Simulation summary

Task: estimate the PBE0 result for orthorhombic O4 Sb1 Y1 [Cmmm, #65] (7.5 GPa).
Answer: calculated Eg 3.88 eV